At the AM05 level, In₂Ga₂NSb₃ in P3m1, no. 156 shows a density of states within about 0.2 eV of the Fermi level of 0.288 states/eV per atom.
According to PBEsol, Ta₂CN in P-3m1, no. 164 has a volume of 11.1 Å³ per atom.
At the optB88-vdW level, Hg3Zn3Se2S2Te2 in Cm shows a formation energy of -0.44 eV per atom.
According to r²SCAN, Be₃Mn₃Se₄Te₂ in P3m1, no. 156 (remark: not the ground state) has a density of 4.584 g/cm³, a mean distance to the nearest neighbour of 2.407 Å, a lattice constant a of 3.950 Å, a lattice constant c of 20.46 Å and a mean distance from the Be site to its 4 nearest neighbours of 2.372 Å.
According to r²SCAN, FeB-type hafnium monosilicide in Pnma, no. 62 has a density of states within about 0.4 eV of the Fermi level of 0.255 states/eV per atom.
At the AM05 level, Ba₂YO₃F in P4/nmm, no. 129 (remark: doubtful: it includes the strain energy of another functional's geometry) shows a formation energy of -3.34 eV per atom.
According to MACE-MPA-0 (machine-learned potential), Lu₃BiO₃ in C2/m, no. 12 (remark: doubtful: it relaxed to a cell whose proportions differ from the given one's by over 8%) has a bulk modulus of 91 GPa.
At the r²SCAN level, Pt₃Cu₂Ge in Cmmm, no. 65 (with the lattice vectors of Ni₃Cu₂Ge) (remark: without LO-TO splitting) shows a highest zone-center phonon frequency of 344 cm⁻¹.
According to MACE-MPA-0 (machine-learned potential), TiCo₃Ga₄ in P4/mmm, no. 123 (remark: without LO-TO splitting) has a highest zone-center phonon frequency of 240 cm⁻¹.
At the LDA level, AlTe (aluminium monotelluride) in Fm-3m, no. 225 shows a volume of 23.7 Å³ per atom.
At the r²SCAN level, Ba₂CaSnS₄ in P2/m, no. 10 shows a formation energy of -1.89 eV per atom.
According to r²SCAN, Mg₂CdZnSe₄ in Cm, no. 8 ((001) in-plane biaxial strain of +1.6%) (remark: without LO-TO splitting) has a highest zone-center phonon frequency of 291 cm⁻¹.
According to PBEsol, Ag₃VTe₄ in P-43m, no. 215 (remark: doubtful) has a mean electron effective mass of 2.79 electron masses.
According to r2SCAN+D4, Ba₂Mg₂Bi₂O in P6₃/mmc, no. 194 has a calculated band gap of 1.07 eV.
According to r²SCAN, AcCuOTe in P4/nmm, no. 129 ((001) in-plane biaxial strain of +1%) has a calculated smallest direct gap of 1.424 eV.
According to r2SCAN+D3(BJ), Au4H4SeS3 in Cm has a shortest distance from Au to its first shell of neighbours of 2.304 Å and a longest distance from Au to its first shell of neighbours of 2.417 Å.
At the PET-OMAD-S (machine-learned potential) level, RuCo₂Si₃ in P4/mmm, no. 123 (remark: without LO-TO splitting) shows a highest zone-center phonon frequency of 447 cm⁻¹.
According to LDA, NbTiAl in Imma, no. 74 (remark: doubtful: it includes the strain energy of another functional's geometry) has a formation energy of -0.14 eV per atom.
According to PET-OMat-S (machine-learned potential), BeCdGe2Bi4 in I-4 (on the lattice of BeCdSn2Bi4) has a lowest optical phonon at the zone centre (negative if imaginary) of 36.24 cm⁻¹.
At the PBEsol level, InGaSbAs in Pmc2₁, no. 26 shows a formation energy of -0.12 eV per atom.
At the r²SCAN level, rhombohedral potassium metaniobate ((10-10)-plane biaxial strain: +1%, cell clamped out of plane) shows a mean distance to the nearest neighbour of 2.063 Å, a shortest distance from O to its first shell of neighbours of 1.885 Å and a longest distance from O to its first shell of neighbours of 2.184 Å.
According to r²SCAN, RhCo₅ in P4/mmm, no. 123 (with the lattice vectors of RhCu₅) has a density of states within about 0.2 eV of the Fermi level of 0.783 states/eV per atom, a spin polarisation near the Fermi level of -59.47 % and a largest spin moment on one atom of 2.079 μB.
According to CAM-B3LYP, In₂Al₃Sb₅ in I-4m2, no. 119 (external pressure of 1 GPa) has a volume of 30.8 Å³ per atom.
At the HSE06 level, Ga5As4Sb in I-4m2 shows a formation energy of -0.40 eV per atom.